Compound, System, Method, Remark, Result
a-HfO₂ with an areal OH density of 6.7 nm⁻², "recoil ejection of Hf(OH) from the surface, kick along the outward normal to the group Hf(OH) as a whole, which has 6 Hf-O bonds to the surface and whose Hf lies 2.22 Å below the highest atom, 1.19 nm² cell at 0 K", r2SCAN+rVV10 on r2SCAN geometries, not checked against measurements; a learned potential made the glass, ΔE for removal of neutral Hf(OH) to infinity (all atoms frozen) 20.50 eV
"Si0.5Ge0.5(100)-(2×1), with one H on each dimer atom, then modified (added O: 0.8 per nm²)", "recoil ejection of SiHO from the surface, kick along the outward normal to the group SiHO as a whole with ligands that it shared with its neighbours, which has 1 Si-Si, 1 Si-Ge and 1 O-Si bonds to the surface and whose Si lies 1.38 Å below the highest atom, 1.22 nm² cell at 0 K", r2SCAN, not checked against measurements, ΔE for removal of neutral SiHO to infinity (all atoms frozen) 7.35 eV
H/Si(111) (initially one H atop each surface Si) with 2.6 × 10¹⁴ cm⁻² of added HF, "recoil ejection of Si2HF3 from the surface, kick along the outward normal to the group Si2HF3 as a whole, which has 2 Si-Si bonds to the surface and whose Si lies 2.96 Å below the highest atom, 1.15 nm² cell at 0 K", r2SCAN, this method missed its lab check on differences between elements' cohesive energies, ΔE for removal of neutral Si₂HF₃ to infinity (all atoms frozen) 5.04 eV
fluorinated In₂O₃(111) (bixbyite) with 3.4 μ-F per nm², "recoil ejection of F from the surface, kick 25° from the outward normal at a random open azimuth to the F atom, which has 2 F-In bonds to the surface and is outermost, 1.78 nm² cell at 0 K", HSE06 on r2SCAN geometries, not checked against measurements, "unrelaxed binding energy of F (cost of removal as a neutral atom, all atoms fixed) 5.11 eV"